DFT results

r²SCAN+U predicts that monoclinic Ag$_4$FeF$_8$ [C2/m] has a volume per atom of 16.5 Å³/atom.
r2SCAN predicts that orthorhombic CaLaRhGa [Amm2] has a theoretical band gap of 0.00 eV.